Calculated properties

| crystal | system | theory | remark | result |
|---|---|---|---|---|
| the reaction Ru(CH2C(CH)CH2)(CO)3* → Ru(CO)3* + CH2C(CH)CH2* on Ru(0001) precovered with 12.6 O per nm² | 1.59 nm² cell | harmonic transition-state theory on r2SCAN+rVV10//rev-vdW-DF2 | the same calculation in rev-vdW-DF2 missed its lab check on clean surfaces' barriers; the barrier may be too high, as the path starts above the reactants' lowest state | log10(k$_{f}$/s⁻¹) at 200 °C -0.3; log10(k$_{f}$/s⁻¹) at 300 °C 2.0; log10(k$_{f}$/s⁻¹) at 400 °C 3.6; base-10 logarithm of the per-site reverse rate constant in s⁻¹ at 300 °C and unit coverages -5.7 |
| the reaction CCCHC(O)CO* → CCCHCO* + CO* on Rh(100) | - | harmonic transition-state theory on RPBE//rev-vdW-DF2 | - | log10(k$_{f}$/s⁻¹) at 200 °C 11.2; log10(k$_{f}$/s⁻¹) at 300 °C 11.6; log10(k$_{f}$/s⁻¹) at 400 °C 11.9; base-10 logarithm of the per-site reverse rate constant in s⁻¹ at 300 °C and unit coverages 0.4 |
| Ir(CH$_{2}$CHCH$_{2}$)$_{3}$* + O* → Ir(CH$_{2}$CHCH$_{2}$)$_{2}$(CH$_{2}$CCH$_{2}$)* + OH* over Ir(211) at an O precoverage of 7.7 per nm² | 1.82 nm² cell | harmonic transition-state theory on r2SCAN+rVV10//rev-vdW-DF2 | the same calculation in rev-vdW-DF2 missed its lab check on clean surfaces' barriers; the surface itself rearranges; the layer rearranges into a higher form than its reference, and a lower one may exist; may be too fast, as any rise to the separated fragments isn't counted | log10 of the forward rate constant in s⁻¹ at 200 °C, per site at unit coverages 9.6; log10 of the forward rate constant in s⁻¹ at 300 °C, per site at unit coverages 9.8; log10 of the forward rate constant in s⁻¹ at 400 °C, per site at unit coverages 10.0 |
| MoF$_{6}$(ads) → MoF$_{5}$(ads) + F(ads) on Mo(110) at a CH$_{3}$ precoverage of 3.6 nm⁻² | 1.12 nm² cell | harmonic transition-state theory on r2SCAN+rVV10//rev-vdW-DF2 | the same calculation in rev-vdW-DF2 missed its lab check on clean surfaces' barriers; it may split as it lands; the saddle is mainly another motion than the bond's breaking; may be too fast, as any rise to the separated fragments isn't counted; further bonds break past the saddle | log10(k$_{f}$/s⁻¹) at 200 °C 6.9; log10(k$_{f}$/s⁻¹) at 300 °C 7.9; log10(k$_{f}$/s⁻¹) at 400 °C 8.6 |